DFT results

* Zn₃InScO₆ in R3m: GGA-PBEsol conduction-band effective mass 0.26 mₑ
* Pb₃Ge₃Si₄ in Imm2: MACE-MPA-0 (machine-learned potential) (remark: doubtful: it relaxed to a cell whose proportions differ from the given one's by over 8%) average volume per atom 27 A^3/atom
* SrAl₂HfO₆ in P4/mmm: GGA-PBE E_form -2.9 eV per atom
* Cs₂NaAlF₆ in Fm3̄m: PBE+D3(BJ) conduction-band effective mass 0.46 mₑ
* Bi2SbS3 in P-3m1, on the lattice of Bi2SbSe3: r²SCAN electronic DOS in a window of about ±0.2 eV centered on the Fermi energy 0.599 states/eV per atom
* Cu₂ZnTiS₄ in I4̄2m: GGA-PBEsol D_calc 4.146 g/cc, mean nearest-neighbor separation 2.280 Å, lattice parameter a 5.325 Å, unit-cell edge length c 10.41 Å, average Ti-site bond length (4 nearest neighbors) 2.288 Å
* NaCu₇O₄ in C2/m: r²SCAN conduction-band effective mass 1.37 mₑ
* Mn₃Fe₈Co in R32: r2SCAN+rVV10 calculated electronic band gap 0.0 eV
* HfTiC₂ in P4/mmm: GGA-PBEsol D_calc 9.314 g/cc, mean nearest-neighbor separation 2.230 Å, lattice parameter a 3.164 Å, unit-cell edge length c 4.459 Å, average Ti-site bond length (6 nearest neighbors) 2.235 Å
* NbWAl₁₀ in P312, (0001) biaxial strain, ε = +3%: r²SCAN electronic DOS in a window of about ±0.4 eV centered on the Fermi energy 0.287 states/eV per atom, strain energy 21.67 meV atom⁻¹, half-trace of the in-plane stress tensor (compression negative) 6.957 GPa
* InGaAlP₃ in Imm2: PET-OMAD-S (machine-learned potential) E_form -0.4 eV per atom
* Mg2Br3I in P3m1, -1.5% uniaxial strain along [11-20]: r²SCAN calculated direct band gap 3.719 eV
* V₃C₂ in Pnma: GGA-PBE E_form -0.5 eV per atom
* SrZrPt2Bi2 in R3m, +0.75% biaxial strain in the (0001) plane: r2SCAN+rVV10 electronic DOS in a window of about ±0.2 eV centered on the Fermi energy 0.090 states/eV per atom
* NiAs-type platinum monobismuthide: GGA-PBE lowest Γ-point phonon frequency excluding acoustic modes (imaginary reported as negative) 66.84 1/cm
* Cd₄Zn₂SSe₅ in P3m1: GGA-PBEsol average volume per atom 26 A^3/atom
* NaSnNiF₆ in P321: PBE+U highest spin magnetic moment among all atomic sites 1.820 μ_B
* Al₄P₃As in I4̄2m, (001) biaxial strain, ε = +1%: GGA-PBEsol (remark: without LO-TO splitting) highest optical phonon frequency at Γ 423 1/cm
* La₂ZnZr₃O₁₀ in I4̄m2: GGA-PBE (remark: doubtful) harmonic average of the effective mass of holes over crystal directions 1.899 mₑ
* HfTiS6, sheet: LDA harmonic average of the effective mass of holes over crystal directions 0.398 mₑ
* Mg2Cd2SeTe3 in Amm2: GGA-PBE (remark: without LO-TO splitting) highest optical phonon frequency at Γ 261 1/cm
* PbFCl-type SrFBr: HSE06@PBE calculated electronic band gap 6.4 eV
* Ta₃V₃GaGe in R3: GGA-PBEsol electronic DOS in a window of about ±0.2 eV centered on the Fermi energy 1.501 states/eV per atom
* cuprite-type argentous oxide: LDA lattice parameter a 4.639 Å, D_calc 7.707 g/cc, mean nearest-neighbor separation 2.009 Å; vs experiment: a = 4.736 Å (cubic), density = 7.1 g/cm³ (293 to 298 K)
* AgSn₂AsBr₂ in P6̄m2: GGA-PBEsol D_calc 6.122 g/cc, mean nearest-neighbor separation 2.870 Å, lattice parameter a 3.972 Å, unit-cell edge length c 11.51 Å, average Ag-site bond length (6 nearest neighbors) 2.871 Å
* VTaC₂ in P4/mmm: MACE-MPA-0 (machine-learned potential) E_form -0.5 eV per atom
* wurtzite SiGe in P63mc: GFN1-xTB (tight binding) ΔE relative to Cm 26.58 meV atom⁻¹
* cesium aluminate in Fd3̄m: WC Poisson's ratio (Hill) 0.297, vL (polycrystal) 5.799 km s⁻¹, polycrystalline transverse sound velocity 3.118 km s⁻¹, Debye temperature from elastic constants 405.0 K
* Zr₃WGe₃Si₅ in P2, +6.75% [010]/[100] shear strain: CHGNet 0.3.0 (machine-learned potential) strain energy -6.332 meV atom⁻¹, shear stress τ 0.674 GPa
* FeGeSi in Ima2, spins alternating (110) planes: GGA-PBE (remark: doubtful: it includes the strain energy of another functional's geometry) relative energy vs. the run started from ferromagnetic order 120.2 meV per Fe atom
* Ge7Si in P3m1: GFN1-xTB (tight binding) (remark: doubtful: the gap is so narrow that the bands may be crossed or inverted) calculated direct band gap 0.102 eV
* Sc₂GaAl₃N₆ in C2/m: PET-OMat-S (machine-learned potential) average volume per atom 10 A^3/atom